{"formula": "TiCl3Br⁻(g) → TiCl3(g) + Br⁻(g)", "xc": "ωB97M-V//ωB97X-D3(BJ)", "remark": "not checked against measurements; unsure, as CCSD(T) disagrees", "ΔE_diss(0 K) [eV]": 2.77}
{"formula": "surface decomposition of SiI4* to SiI3* + I* on the Si termination of NiSi2(111)", "xc": "optB88-vdW//rev-vdW-DF2", "remark": "the same calculation in rev-vdW-DF2 missed its lab check; an adsorbate has partly split", "activation energy from the adsorbed reactant [eV]": 0.04}